Computed values

Task: estimate the HSE06 result for Au on Al's site in alpha-Al2O3 (R-3c) (charge -1, spin 1/2, about C1 symmetry, nucleus: Al with 6 O at 1.84 to 2.01 Å, 2.86 Å from the atom with the most spin) (remark: the isotropic part lacks core polarization).
Answer: principal ²⁷Al hyperfine value (smallest in size) -4.99 MHz, principal ²⁷Al hyperfine value (middle in size) -6.22 MHz and principal ²⁷Al hyperfine value (largest in size) -6.79 MHz

Q: What does HSE06 give for Ge on Al's site next to interstitial H in wurtzite AlN (P63mc) (charge +1, spin 1/2, about Cs symmetry, nucleus: Al with 4 N at 1.88 to 1.90 Å, 3.96 Å from the atom with the most spin) (remark: this charge is never the stable one; the isotropic part lacks core polarization)?
A: The principal ²⁷Al hyperfine value (smallest in size) is 25.4 MHz, the principal ²⁷Al hyperfine value (middle in size) is 25.5 MHz and the principal ²⁷Al hyperfine value (largest in size) is 33.9 MHz.